tetragonal Ni6 Si6 Y1 (P-4b2, No. 117) by r2SCAN -> states at the Fermi level per eV per atom of its element (Y 4d) 0.35, states at the Fermi level per eV per atom of its element (Ni 3d) 0.31, states at the Fermi level per eV per atom of its element (Si 3p) 0.16
NbRhAs (Pnma) by r2SCAN -> states at the Fermi level per eV per atom of its element (Nb 4d) 1.05, states at the Fermi level per eV per atom of its element (Rh 4d) 0.53, states at the Fermi level per eV per atom of its element (As 4s) 0.019, states at the Fermi level per eV per atom of its element (As 4p) 0.15
orthorhombic Mn1 N2 Zr4 (Cmcm, No. 63) by r2SCAN -> states at the Fermi level per eV per atom of its element (Zr 4d) 0.49, states at the Fermi level per eV per atom of its element (Mn 3d) 0.66, states at the Fermi level per eV per atom of its element (N 2p) 0.056
monoclinic Rh2 Sb1 Te3 (Pm, No. 6) by r2SCAN -> states at the Fermi level per eV per atom of its element (Rh 4d) 0.63, states at the Fermi level per eV per atom of its element (Sb 5s) 0.11, states at the Fermi level per eV per atom of its element (Sb 5p) 0.19, states at the Fermi level per eV per atom of its element (Te 5s) 0.073, states at the Fermi level per eV per atom of its element (Te 5p) 0.29
orthorhombic Fe4 Si2 Y1 (Pnnm, No. 58) by r2SCAN -> states at the Fermi level per eV per atom of its element (Y 4d) 0.42, states at the Fermi level per eV per atom of its element (Fe 3d) 0.41, states at the Fermi level per eV per atom of its element (Si 3p) 0.28
orthorhombic Cu1 Ru1 Y3 (Pmmn, No. 59) by r2SCAN -> states at the Fermi level per eV per atom of its element (Y 4d) 0.98, states at the Fermi level per eV per atom of its element (Ru 4d) 0.55, states at the Fermi level per eV per atom of its element (Cu 3d) 0.099
orthorhombic La3 Mg4 Sn4 (Immm, No. 71) by r2SCAN -> states at the Fermi level per eV per atom of its element (La 5d) 0.80, states at the Fermi level per eV per atom of its element (La 4f) 0.079, states at the Fermi level per eV per atom of its element (Sn 5s) 0.026, states at the Fermi level per eV per atom of its element (Sn 5p) 0.16
orthorhombic Bi3 La1 Rh2 (Pmc21, No. 26) by r2SCAN -> states at the Fermi level per eV per atom of its element (La 5d) 0.60, states at the Fermi level per eV per atom of its element (La 4f) 0.065, states at the Fermi level per eV per atom of its element (Rh 4d) 0.50, states at the Fermi level per eV per atom of its element (Bi 6s) 0.041, states at the Fermi level per eV per atom of its element (Bi 6p) 0.57
tetragonal Cu5 Sc4 Sr1 (P4/mmm, No. 123) by r2SCAN -> states at the Fermi level per eV per atom of its element (Sr 4d) 0.77, states at the Fermi level per eV per atom of its element (Sc 3d) 0.84, states at the Fermi level per eV per atom of its element (Cu 3d) 0.096
tetragonal Au5 Ta1 (P4/mmm, No. 123) by r2SCAN -> states at the Fermi level per eV per atom of its element (Ta 5d) 1.09, states at the Fermi level per eV per atom of its element (Au 5d) 0.12
cubic Al2 C1 Y6 (Fm-3m, No. 225) by r2SCAN -> states at the Fermi level per eV per atom of its element (Y 4d) 1.06, states at the Fermi level per eV per atom of its element (Al 3p) 0.051, states at the Fermi level per eV per atom of its element (C 2p) 0.012
LaZrRh2 (P4/mmm) by r2SCAN -> states at the Fermi level per eV per atom of its element (La 5d) 0.90, states at the Fermi level per eV per atom of its element (La 4f) 0.096, states at the Fermi level per eV per atom of its element (Zr 4d) 0.62, states at the Fermi level per eV per atom of its element (Rh 4d) 0.42
orthorhombic Ge1 Ta2 (Pnma, No. 62) by r2SCAN -> states at the Fermi level per eV per atom of its element (Ta 5d) 0.43, states at the Fermi level per eV per atom of its element (Ge 4s) 0.008, states at the Fermi level per eV per atom of its element (Ge 4p) 0.067
Zr2Co2Ir2ZnIn (P-4m2) by r2SCAN -> states at the Fermi level per eV per atom of its element (Zr 4d) 0.33, states at the Fermi level per eV per atom of its element (Co 3d) 0.24, states at the Fermi level per eV per atom of its element (Ir 5d) 0.22, states at the Fermi level per eV per atom of its element (Zn 3d) 0.009, states at the Fermi level per eV per atom of its element (In 5s) 0.022, states at the Fermi level per eV per atom of its element (In 5p) 0.19
monoclinic Co3 P2 Sr1 (C2/m, No. 12) by r2SCAN -> states at the Fermi level per eV per atom of its element (Sr 4d) 0.20, states at the Fermi level per eV per atom of its element (Co 3d) 0.45, states at the Fermi level per eV per atom of its element (P 3p) 0.20
Ti6NbPd5 (Immm) by r2SCAN -> states at the Fermi level per eV per atom of its element (Ti 3d) 1.45, states at the Fermi level per eV per atom of its element (Nb 4d) 0.33, states at the Fermi level per eV per atom of its element (Pd 4d) 0.34
orthorhombic Co1 Ir1 O8 Sc2 (Cmmm, No. 65) by r2SCAN+U -> states at the Fermi level per eV per atom of its element (Co 3d) 0.080, states at the Fermi level per eV per atom of its element (Sc 3d) 0.056, states at the Fermi level per eV per atom of its element (Ir 5d) 0.95, states at the Fermi level per eV per atom of its element (O 2p) 0.24
tetragonal Al1 Pd2 Zn1 (P4/mmm, No. 123) by r2SCAN -> states at the Fermi level per eV per atom of its element (Pd 4d) 0.23, states at the Fermi level per eV per atom of its element (Zn 3d) 0.007, states at the Fermi level per eV per atom of its element (Al 3p) 0.35
cubic Laves phase YIr2 by r2SCAN -> states at the Fermi level per eV per atom of its element (Y 4d) 0.41, states at the Fermi level per eV per atom of its element (Ir 5d) 0.51
cubic La12 Ru6 Sn1 (Im-3, No. 204) by r2SCAN -> states at the Fermi level per eV per atom of its element (La 5d) 0.81, states at the Fermi level per eV per atom of its element (La 4f) 0.088, states at the Fermi level per eV per atom of its element (Ru 4d) 0.62, states at the Fermi level per eV per atom of its element (Sn 5s) 0.039, states at the Fermi level per eV per atom of its element (Sn 5p) 0.59
Sc5ZrCo4 (P4/mmm) by r2SCAN -> states at the Fermi level per eV per atom of its element (Sc 3d) 0.35, states at the Fermi level per eV per atom of its element (Zr 4d) 1.10, states at the Fermi level per eV per atom of its element (Co 3d) 0.16
MgVSn4 (I4/mcm) by r2SCAN -> states at the Fermi level per eV per atom of its element (V 3d) 0.60, states at the Fermi level per eV per atom of its element (Sn 5s) 0.037, states at the Fermi level per eV per atom of its element (Sn 5p) 0.36
tetragonal Mg1 Ni2 Ti2 (P4/mbm, No. 127) by r2SCAN -> states at the Fermi level per eV per atom of its element (Ti 3d) 0.87, states at the Fermi level per eV per atom of its element (Ni 3d) 0.27
rhombohedral Al1 Ga2 Mg1 Pt4 (R-3m, No. 166) by r2SCAN -> states at the Fermi level per eV per atom of its element (Pt 5d) 0.18, states at the Fermi level per eV per atom of its element (Ga 4s) 0.048, states at the Fermi level per eV per atom of its element (Ga 4p) 0.21, states at the Fermi level per eV per atom of its element (Al 3p) 0.12
Sc2Ru5GeB2 (P4/mbm) by r2SCAN -> states at the Fermi level per eV per atom of its element (Sc 3d) 0.38, states at the Fermi level per eV per atom of its element (Ru 4d) 1.15, states at the Fermi level per eV per atom of its element (Ge 4s) 0.012, states at the Fermi level per eV per atom of its element (Ge 4p) 0.17, states at the Fermi level per eV per atom of its element (B 2p) 0.15
MgIrGa (I4mm) by r2SCAN -> states at the Fermi level per eV per atom of its element (Ir 5d) 0.65, states at the Fermi level per eV per atom of its element (Ga 4s) 0.061, states at the Fermi level per eV per atom of its element (Ga 4p) 0.19
monoclinic Au1 La4 Ru2 (Cc, No. 9) by r2SCAN -> states at the Fermi level per eV per atom of its element (La 5d) 0.66, states at the Fermi level per eV per atom of its element (La 4f) 0.060, states at the Fermi level per eV per atom of its element (Ru 4d) 0.26, states at the Fermi level per eV per atom of its element (Au 5d) 0.044
orthorhombic Fe1 Zr3 (Pnma, No. 62) by r2SCAN -> states at the Fermi level per eV per atom of its element (Zr 4d) 0.83, states at the Fermi level per eV per atom of its element (Fe 3d) 0.64
tetragonal Mn8 N1 (P42/mnm, No. 136) by r2SCAN -> states at the Fermi level per eV per atom of its element (Mn 3d) 0.50, states at the Fermi level per eV per atom of its element (N 2p) 0.074
Sr6Au5Sb (Immm) by r2SCAN -> states at the Fermi level per eV per atom of its element (Sr 4d) 0.57, states at the Fermi level per eV per atom of its element (Au 5d) 0.034, states at the Fermi level per eV per atom of its element (Sb 5s) 0.018, states at the Fermi level per eV per atom of its element (Sb 5p) 0.20
CePaO4 (I41/amd) by r2SCAN -> states at the Fermi level per eV per atom of its element (Ce 5d) 0.034, states at the Fermi level per eV per atom of its element (Ce 4f) 1.39, states at the Fermi level per eV per atom of its element (Pa 6d) 0.014, states at the Fermi level per eV per atom of its element (Pa 5f) 0.43, states at the Fermi level per eV per atom of its element (O 2p) 0.009
orthorhombic Cu2 La6 Mg1 (Immm, No. 71) by r2SCAN -> states at the Fermi level per eV per atom of its element (La 5d) 1.16, states at the Fermi level per eV per atom of its element (La 4f) 0.12, states at the Fermi level per eV per atom of its element (Cu 3d) 0.092